DFT results

Crystal	Space group	Method	Result
Sr3MgIrO6	R-3c, No. 167	r2SCAN meta-GGA	electric field gradient V_zz at Sr 4.14 ×10²¹ V/m²; electric field gradient asymmetry η at the strontium nucleus 0.17; size of the Sr NMR quadrupolar coupling C_Q 30.5 MHz; highest NQR transition frequency for Sr 5.08 MHz; electric field gradient V_zz at Mg -1.55 ×10²¹ V/m²; electric field gradient asymmetry η at the magnesium nucleus 0.21
PdTi5S10	P-1, No. 2	r2SCAN meta-GGA	elastic tensor component C45 -1.5 GPa; elastic tensor component C46 -2.0 GPa; elastic tensor component C56 18.1 GPa